DFT (r2SCAN) predicts that Au2InSn2Si3 [P3m1] has a calculated density of 7.49 g/cm³, a formation energy ΔE_cp relative to the most competing phases of 79 meV per atom, a cohesive energy of the solid of 3.75 eV per atom and a DOS at the Fermi level of 0.23 per eV per atom.
r2SCAN+rVV10 gives BrCrTe [I4_1md, no. 109] a calculated density of 5.44 g/cm³, a formation energy ΔE_cp relative to the most competing phases of 7 meV per atom and a cohesive energy of the solid of 3.31 eV per atom.
r2SCAN+U gives the (10-14) facet of MgNiO2 [R-3m, no. 166] an ionization potential of 5.0 eV.
DFT (r2SCAN) gives Au2O3Ru [P6/mmm, no. 191] a calculated density of 10.30 g/cm³, a formation energy ΔE_cp relative to the most competing phases of 201 meV per atom, a cohesive energy of the solid of 4.05 eV per atom and a DOS at the Fermi level of 0.55 per eV per atom.
r2SCAN+DMFT at 600 K with a fixed double counting, paramagnetic predicts that Fe7Ti6Zn5 [P6_3/mmc, no. 194] has a DMFT bandgap E_g in the PM phase of 0.0 eV, a largest single-axis instantaneous local moment from dynamical mean-field theory of 1.93 μ_B and a largest long-lived local moment along one axis in paramagnetic DMFT of 0.74 μ_B.
DFT (r2SCAN) predicts that BaGa3SbO5 [P1] has a volume per atom of 17 Å^3/atom.
r2SCAN+U predicts that FeMoO4 [P-421m] has a compression modulus of 217 GPa.
DFT (r2SCAN) gives N5PrWZn3 [Pna2_1, no. 33] a calculated density of 6.91 g/cm³ and a formation energy ΔE_cp relative to the most competing phases of 54 meV per atom.
r2SCAN+U predicts that α-MnNaO2 has a calculated density of 4.23 g/cm³ and a formation energy ΔE_cp relative to the most competing phases of -62 meV per atom. Measurements on MnNaO2 (β, Pmmn) find a density of 4.2 g/cm³.
r2SCAN+U+rVV10 predicts that Br7CrIn [P-1, no. 2] (remark: the magnetic order is undecided) has a magnetic moment of 0.3 Bohr magnetons per atom.
r2SCAN+rVV10 predicts that Au2O3SSe3 [P1, no. 1] has a formation energy from the elements of -0.5 eV per atom.
DFT (r2SCAN) gives MgNi2Pd9Te2 [P4mm, no. 99] a volume per atom of 16 Å^3/atom.
DFT (r2SCAN) gives CmB2 [P6/mmm, no. 191] a maximum local magnetic moment of 6.61 μ_B, a saturation magnetization of 0.00 T, a spin polarization ratio at the Fermi energy (absolute value) of 0.00 % and an energy by which FM order is favored over the best competing order of -55.9 meV per magnetic atom.
DFT (r2SCAN) predicts that BHfO5Rh [Cc, no. 9] has a calculated density of 7.83 g/cm³, a formation energy ΔE_cp relative to the most competing phases of 84 meV per atom and a cohesive energy of the solid of 6.46 eV per atom.
DFT (r2SCAN) predicts that AuLa3O6 [P-1, no. 2] (spin polarization neglected) has a formation energy from the elements of -2.9 eV per atom.
DFT (r2SCAN) gives F6NiPb [Fm-3m, no. 225] a maximum local magnetic moment of 1.65 μ_B, a saturation magnetization of 0.00 T and an energy by which FM order is favored over the best competing order of -47.7 meV per magnetic atom.
r2SCAN+rVV10 predicts that F7LaRu [P2_12_12_1, no. 19] has a calculated density of 5.35 g/cm³, a formation energy ΔE_cp relative to the most competing phases of 3 meV per atom and a cohesive energy of the solid of 5.01 eV per atom.
DFT (r2SCAN) predicts that CuO5Zr2 [C2, no. 5] has a maximum local magnetic moment of 0.65 μ_B, a saturation magnetization of 0.00 T and an energy by which FM order is favored over the best competing order of -39 meV per magnetic atom.
DFT (r2SCAN) gives Al4IrRe [Cmmm, no. 65] a magnetic moment of 0.0 Bohr magnetons per atom.
DFT (r2SCAN) gives Fe5Pt2 [R-3m, no. 166] a compression modulus of 197 GPa.
DFT (r2SCAN) predicts that the (101) surface of VNiSi [Pnma] has a γ_surf of 2.5 J m-2.
r2SCAN+rVV10 gives CuHgSbSe3 [P2_13, no. 198] a shear modulus of 3.5 GPa and a Young modulus of 10.1 GPa.
r2SCAN+U gives CaCu3Ge4O12 [Im-3, no. 204] a calculated density of 6.30 g/cm³ and a formation energy ΔE_cp relative to the most competing phases of 29 meV per atom.
r2SCAN+rVV10 gives NbS3V [P-1, no. 2] a volume per atom of 18 Å^3/atom.